Simulation summary

Crystal; Symmetry; Method; Formation energy [eV/atom]
Zr₂RuO₆; Pca2₁, no. 29; DFT (r2SCAN); -2.8
Sc2SnGe; C2/m; DFT (r2SCAN); -0.7
CuGe3; P-3m1; DFT (r2SCAN); 0.0
Hf₂MoMn₃; P6₃/mmc, no. 194; DFT (r2SCAN); -0.2
Cu₂Mo₂S₅; P-1, no. 2; r2SCAN+rVV10; -0.7
IrAsO₅; C2/m, no. 12; r2SCAN+rVV10; -0.9
PmUSn₃; Immm, no. 71; DFT (r2SCAN); -0.5
PaMoO4; I41md; DFT (r2SCAN); -2.9